Computed values

At the HSE06 level, an Al vacancy in the interfacial region of pseudomorphic Al₀.₂₅Ga₀.₇₅N on GaN(0001) (3.5 Å into the Al₀.₂₅Ga₀.₇₅N from interface 2, the N-face (0001̄) of GaN against Al₀.₂₅Ga₀.₇₅N, site bonded to 4 N) (remark: one site in one model; this method missed its lab check) shows an isotropic HFCC (14N) of the atom with the largest spin population, charge state -1 of 18.6 MHz.

At the HSE06 level, an O vacancy with 2 N in place of 2 O beside it near the interface of amorphous HfO₂ on amorphous In₃GaZn₂O₈ (distance from interface 1 into the amorphous HfO₂: 0.1 Å) (remark: one site in one model; involves a charge at which two N have bonded as N2 or its anion; the defect moves or rebonds away from this site; this method missed its lab check) shows an isotropic HFCC (14N) of the atom with the largest spin population, charge state +5 of 8.2 MHz.